DFT results

* monoclinic HfO2 in P21/c, Sc on Hf's site next to Zr on Hf's site: HSE06 (remark: the host may rearrange around Sc_Hf(+1)) binding energy (positive if they attract) (Fermi level at the host's own trapped hole's level) 0.01 eV